Calculated properties

crystal; space group; case; method; calculated band gap [eV]; lab value
InPd4Sc2Zn; R-3m; biaxial ε_∥ = +1.5%, (11-20) plane; OFR2; 0.0; -
Sb2SrZr; R-3m; -; HSE06; 0.0; -
C; R-3m; +0.5% uniaxial deformation along [0001]; vdW-DF3-opt1; 0.0; unstrained C (phase not stated): band gap = 5.5 eV (indirect)
Pt7Sn; Fm-3m; -; r2SCAN+SOC; 0.0; -